Simulation summary

crystal & space group & case & method & remark & E_bind (> 0 attractive, < 0 repulsive) [eV] \\
\hline
copper & Fm-3m & interstitial C-C pair, separated by 3.79 Å, 1 host atom adjacent to both, 6 Cu around each C, 108-site supercell & DFT (r2SCAN) & not checked against measurements & 0.137 \\